Simulation summary

- AcLuS$_3$ [Pnma]: r²SCAN with independent particles and HSE06's gap, where absorption reaches 1 per μm (remark: 1.47 eV above the gap) threshold energy hν for an absorption coefficient of 1 per micron 2.97 eV
- Ga4SeS3 [R3m]: r²SCAN+rVV10 with independent particles and HSE06's gap, where absorption reaches 1 per μm threshold energy hν for an absorption coefficient of 1 per micron 2.51 eV
- AlNa$_3$P$_2$ [Ibam]: r²SCAN with independent particles and HSE06's gap, where absorption reaches 1 per μm (remark: by direct transitions alone, 0.26 eV above the indirect gap) threshold energy hν for an absorption coefficient of 1 per micron 2.45 eV
- HfGeTe$_4$ [Cmc2$_1$]: r²SCAN+rVV10 with independent particles and r²SCAN+rVV10's gap, where absorption reaches 1 per μm (remark: by direct transitions alone, 0.42 eV above the indirect gap) threshold energy hν for an absorption coefficient of 1 per micron 0.92 eV